Simulation summary

[PBEsol] Cs4HgP2 [R-3m], (11-20) slab, slab thickness = 6.1 Å: valence band maximum below the vacuum level = 1.68 eV
[rev-vdW-DF2] Mg8AuAl2 [Immm]: average DOS within approximately ±0.4 eV of the Fermi level = 0.346 states/eV per atom
[r2SCAN] pyrite-type palladium dinitride, cadmium-for-palladium substitution, with 6.25% cadmium (remark: doubtful): relative variation of the volume per atom = 1.795 %
[HSEsol] ScRh3Si7 [R-3c], tin-for-silicon substitution (9-fold site), 1-in-28 replacement: average DOS within approximately ±0.4 eV of the Fermi level = 0.137 states/eV per atom